Calculated properties

## orthorhombic AuHS [Aem2], freestanding sheet, layer count 3
HSE12 results
calculated energy gap: 3.2 eV

## Pt3CuAl6 [P3m1], neutral Pt interstitial, 40-atom cell
PBEsol results
N(E) within ~0.4 eV of E_F: 0.189 states/eV per atom

## tetragonal RuCo2GeSi2 [P4mm]
PBEsol results
mean atomic volume: 12 Å³ per atom

## SrLa2Ag6 [P6/mmm]
PET-OMAD-S (machine-learned potential) results
remark: doubtful: it relaxed to a cell whose proportions differ from the given one's by over 8%
C44: 20.15 GPa
maximum zone-centre vibrational frequency of the computational cell: 143.2 1/cm
Poisson's ratio (Voigt–Reuss–Hill average): 0.336
longitudinal wave velocity of the polycrystalline aggregate: 3.117 km s⁻¹
transverse elastic wave velocity in the polycrystal: 1.549 km s⁻¹
elastic Debye temperature θ_D: 180.0 K

## tetragonal WCo3Al2 [P4/mmm], (1 1 0) surface plane, film 7.7 angstroms in thickness
LDA (VWN) results
remark: doubtful: it includes the strain energy of another functional's geometry
specific surface energy: 3.0 J/m²

## trigonal MgHgCdTe3 [P3m1], aluminum dopant on a mercury site (site 2 of 2), 1 of 6 replaced
r²SCAN results
remark: doubtful: the moment doesn't fit the electron count, so bands are partly filled on this k-mesh
net magnetic moment of the simulation cell (spin only): 0.556 μ_B
largest on-site spin moment: 0.069 μ_B

## Be2ZnTe3 [Cc], Cu substituting for Zn, 1 in 6
r²SCAN results
energy of substitution: 1.4 eV

## orthorhombic ordered Mg0.25Cd0.625Hg0.125S [Fmm2]
HSE06 results
mean interatomic distance between mercury and its 4 nearest neighbouring atoms: 2.565 Å

## monoclinic BaCuCrTe3 [P2_1/m], neutral vacant barium site, 24 atoms per supercell
r²SCAN results
remark: doubtful: the moment doesn't fit the electron count, so bands are partly filled on this k-mesh
net magnetic moment of the simulation cell (spin only): 10.93 μ_B
largest on-site spin moment: 3.369 μ_B

## monoclinic SrCaAuN [P2_1/m], barium dopant on a calcium site, 1 of 8 replaced
PBEsol results
energy of substitution: 1.1 eV

## tetragonal Zr4N3 [I4/mmm], (1 0 0) surface plane, film 6.8 angstroms in thickness
HSE06 results
calculated energy gap: 0.0 eV

## Hf2TaSSe5, neutral sulfur-on-selenium antisite defect (site 2 of 5) in a sheet, 27 atoms per supercell
LDA results
remark: doubtful
N(E) within ~0.4 eV of E_F: 0.394 states/eV per atom

## Ti8Mn2CoRh5 [I4/mmm]
PET-OMat-S (machine-learned potential) results
transverse elastic wave velocity in the polycrystal: 2.501 km s⁻¹
elastic Debye temperature θ_D: 346.1 K

## Ti3SnO [Cmcm]
PBEsol results
calculated energy gap: 0.0 eV

## cubic TiTaMoRh [F-43m], (1 1 0) surface plane, film 11.1 angstroms in thickness
optB88-vdW results
workfunction: 4.4 eV

## orthorhombic Au6InSb [Pmm2]
LDA results
N(E) within ~0.4 eV of E_F: 0.272 states/eV per atom

## rhombohedral FrLuSe2 [R-3m], (11-20) surface plane, film 6.2 angstroms in thickness
r²SCAN results
calculated lowest direct bandgap: 1.876 eV

## orthorhombic Lu2Te3 [Fddd], (0 0 1) surface plane, film 6.3 angstroms in thickness
PBEsol results
calculated lowest direct bandgap: 0.907 eV

## triclinic LiFeO3 [P1], cobalt dopant on an iron site (site 2 of 2), 1 of 6 replaced
r2SCAN+rVV10 results
remark: not the ground state
net magnetic moment of the simulation cell (spin only): 17 μ_B
largest on-site spin moment: 2.331 μ_B

## orthorhombic ordered Rb0.5Na2.5As [Immm], (0 1 0) surface plane, film 4.5 angstroms in thickness
r2SCAN+D3(BJ) results
VBM depth below vacuum: 2.7 eV

## tetragonal IrCo2Al [P4/mmm], (1 1 0) surface plane, film 5.5 angstroms in thickness
HSE06 results
remark: doubtful: it includes the strain energy of another functional's geometry
specific surface energy: 0.3 J/m²

## Ti2GaN MAX phase
r2SCAN+SOC results
N(E) within ~0.4 eV of E_F: 0.411 states/eV per atom

## orthorhombic ordered Ti2HfIr2CoAl1.5Ga0.5 [Fmm2]
PET-OMat-S (machine-learned potential) results
remark: doubtful: it relaxed to a cell whose proportions differ from the given one's by over 8%
transverse elastic wave velocity in the polycrystal: 2.149 km s⁻¹
elastic Debye temperature θ_D: 290.9 K

## monoclinic Pb3TiO5 [P2_1], lithium dopant on a lead site (site 2 of 3), 1 of 12 replaced
r²SCAN results
net magnetic moment of the simulation cell (spin only): 1 μ_B

## orthorhombic Pb7HgTe8 [Pmmm], selenium dopant on a tellurium site (site 1 of 5), 1 of 16 replaced
r²SCAN results
calculated width of the largest electronic gap close to E_F: 0.219 eV
calculated highest occupied to lowest unoccupied eigenvalue gap: 0.219 eV

## cubic CrSbSe [P2_13]
r²SCAN results
remark: doubtful
m_e*: 1.75 m0

## monoclinic CsAuClF2 [C2/m], (1 0 0) surface plane, film 9.4 angstroms in thickness
SCAN+rVV10 results
E_vac − E_CBM: 4.7 eV

## triclinic La2ZnO4 [P-1]
RS-DDH results
calculated width of the largest electronic gap close to E_F: 5.409 eV
calculated highest occupied to lowest unoccupied eigenvalue gap: 5.409 eV

## monoclinic IrBiP [P2_1/c]
PBEsol results
lowest q = 0 optical phonon frequency ν_opt (minus sign if imaginary): 72.44 1/cm

## orthorhombic Y6CoCu5 [Immm], (0 0 1) surface plane, film 7.2 angstroms in thickness
MACE-MPA-0 (machine-learned potential) results
specific surface energy: 1.0 J/m²

## tetragonal Hf4NbC2N3 [I4mm], neutral interstitial hydrogen, 50 atoms per supercell
MS-B86bl results
N(E) within ~0.4 eV of E_F: 0.281 states/eV per atom

## orthorhombic KNaPdAs2 [Cmcm]
vdW-DF2 results
mean atomic volume: 27 Å³ per atom